compound & space group & system & method & electronic density of states near the Fermi level (within about 0.2 eV) [states/eV per atom] & spin polarization near the Fermi level [%] & largest atomic spin magnetic moment [Bohr magnetons] \\
\hline
UHg$_2$ & P6/mmm & (11$\bar{2}$0) facet, 12.7 Å thin film & r2SCAN & 0.893 & 17.59 & 3.139 \\
SmB2C2 & P4/mbm & - & HISS & 0.389 & 83.47 & 5.423 \\